At the DFT-PBEsol level, radium palladium chloride (RaPdCl₆) (space group R-3m) shows a calculated band gap of 0.66 eV.
At the DFT-PBEsol level, niobium vanadium germanide (Nb₃V₂Ge) (space group Cmmm) shows a ΔHf of -0.14 eV atom⁻¹.
At the DFT-PBEsol level, calcium lithium arsenide (CaLiAs) (space group I4/mmm) (remark: without LO-TO splitting) shows a highest optical phonon frequency at Γ of 361 cm^-1.
At the DFT-r2SCAN level, BaTiAs₂O₈ (space group C2/m) (remark: without LO-TO splitting) shows a highest optical phonon frequency at Γ of 946 cm^-1.
According to PET-OMAD-S+D3(BJ) (machine-learned potential), RbLi₂BN₂ (space group I4/mmm) (remark: without LO-TO splitting) has a highest optical phonon frequency at Γ of 1662 cm^-1.
At the r2SCAN+D3(BJ) level, ordered VSe₁.₂₅S₀.₇₅ (space group Cm) shows a volume per atom of 19.7 Å3/atom.
At the PET-OMAD-S (machine-learned potential) level, Ga₂AlBP₄ (space group R3m) shows a ΔHf of -0.28 eV atom⁻¹.
At the DFT-PBEsol level, ordered YGa₀.₅Al₀.₅ (space group P4/mmm) (remark: without LO-TO splitting) shows a highest optical phonon frequency at Γ of 233 cm^-1.